First-principles data

1. Cu8Ge4Mg4SeTe15 (No. 8): HSEsol formation energy from the elements -0.39 eV atom⁻¹